Computed values

With r²SCAN-D4//ωB97X-D3(BJ), we obtain for gaseous GeEt3Cl (name: chlorotriethylgermane) (remark: not checked against measurements) a vertical ionization energy of 9.11 eV and an adiabatic ionization energy of 8.52 eV.
With ωB97M-V//ωB97X-D3(BJ), we obtain for gaseous TiCl3(StBu) (name: (tert-butanethiolato)trichlorotitanium) (remark: not checked against measurements) a vertical ionization energy of 9.40 eV, a vertical electron affinity of 2.40 eV, an adiabatic electron affinity of 2.89 eV and an anion vertical detachment energy of 3.22 eV.
Calculations on gaseous AlCl2(OPh) (name: dichloro(phenoxo)aluminium) with PBE0-D3(BJ)//ωB97X-D3(BJ) (remark: not checked against measurements) yield a vertical ionization energy of 8.58 eV, an adiabatic ionization energy of 8.21 eV, an adiabatic electron affinity of 1.39 eV and an anion vertical detachment energy of 2.83 eV.
With PBE0-D3(BJ)//ωB97X-D3(BJ), we obtain for gaseous Rh(SiH3) (name: (silyl)rhodium) (remark: not checked against measurements) a vertical ionization energy of 8.36 eV, an adiabatic ionization energy (the cation is rearranged) of 7.37 eV, a vertical electron affinity of 1.23 eV, an adiabatic electron affinity of 1.35 eV and an anion vertical detachment energy of 1.45 eV.
With B2GP-PLYP-D3(BJ)//ωB97X-D3(BJ), we obtain for gaseous HfCl(NH3) (name: amminechlorohafnium) (remark: not checked against measurements) a vertical ionization energy of 5.94 eV, an adiabatic ionization energy of 5.88 eV and a vertical electron affinity of 0.13 eV.
With PBE0-D3(BJ)//ωB97X-D3(BJ), we obtain for gaseous Ga(NH2)3 (name: triamidogallium) a vertical ionization energy of 8.83 eV.
Calculations on gaseous Fe(C4H6)(CO)3 (name: (butadiene)tricarbonyliron) with r²SCAN-D4//ωB97X-D3(BJ) (remark: not checked against measurements) yield a vertical ionization energy of 8.25 eV and an adiabatic ionization energy of 7.80 eV.
Calculations on gaseous ZrF2(NMe2) (name: (dimethylamido)difluorozirconium) with CCSD(T)//ωB97X-D3(BJ) (remark: not checked against measurements) yield a vertical ionization energy of 6.81 eV, an adiabatic ionization energy of 6.69 eV, a vertical electron affinity of 0.65 eV, an adiabatic electron affinity of 0.71 eV and an anion vertical detachment energy of 0.73 eV.
Calculations on gaseous TaClBr4 (name: tetrabromochlorotantalum) with r²SCAN-D4//ωB97X-D3(BJ) (remark: not checked against measurements) yield a vertical ionization energy of 9.68 eV, an adiabatic ionization energy (the cation is rearranged) of 9.20 eV, a vertical electron affinity of 2.26 eV, an adiabatic electron affinity of 2.54 eV and an anion vertical detachment energy of 2.68 eV.
With ωB97M-V//ωB97X-D3(BJ), we obtain for gaseous MoCl(NH2) (name: amidochloromolybdenum) (remark: not checked against measurements) a vertical ionization energy of 8.02 eV, an adiabatic ionization energy of 7.67 eV and a vertical electron affinity of 0.89 eV.
With PBE0-D3(BJ)//ωB97X-D3(BJ), we obtain for gaseous HfCl(OMe) (name: chloro(methoxo)hafnium) (remark: not checked against measurements; the spin-orbit correction may lower a closed shell slightly too much) a vertical ionization energy of 7.25 eV, an adiabatic ionization energy of 6.63 eV, a vertical electron affinity of 0.72 eV and an adiabatic electron affinity of 0.82 eV.
Calculations on gaseous Ir(hfac)(CO) (name: carbonyl(hexafluoroacetylacetonato)iridium) with ωB97M-V//ωB97X-D3(BJ) (remark: not checked against measurements) yield a vertical ionization energy of 8.39 eV, an adiabatic ionization energy of 8.21 eV, a vertical electron affinity of 1.91 eV, an adiabatic electron affinity of 2.44 eV and an anion vertical detachment energy of 2.94 eV.
With ωB97M-V//ωB97X-D3(BJ), we obtain for gaseous SeH(SH) (name: hydrido(sulfanyl)selenium) (remark: not checked against measurements) a vertical ionization energy of 9.53 eV, an adiabatic ionization energy of 8.77 eV, an adiabatic electron affinity of 0.89 eV and an anion vertical detachment energy of 2.23 eV.
With PBE0-D3(BJ)//ωB97X-D3(BJ), we obtain for gaseous AsH2(SMe) (name: (methanethiolato)arsine) (remark: not checked against measurements) a vertical ionization energy of 8.92 eV, an adiabatic ionization energy of 8.46 eV, an adiabatic electron affinity of 0.12 eV and an anion vertical detachment energy of 1.22 eV.
Calculations on gaseous SnHF (name: fluorohydridotin) with PBE0-D3(BJ)//ωB97X-D3(BJ) (remark: not checked against measurements) yield a vertical ionization energy of 9.45 eV, an adiabatic ionization energy of 9.28 eV, a vertical electron affinity of 1.11 eV, an adiabatic electron affinity of 1.20 eV and an anion vertical detachment energy of 1.25 eV.
With B2GP-PLYP-D3(BJ)//ωB97X-D3(BJ), we obtain for gaseous BCl(PH3) (name: chloro(phosphine)boron) (remark: not checked against measurements; a ground state's spin is unsure; the neutral has a lower form) a vertical ionization energy of 8.97 eV, an adiabatic ionization energy of 6.82 eV and an adiabatic electron affinity (the anion is rearranged) of 3.11 eV.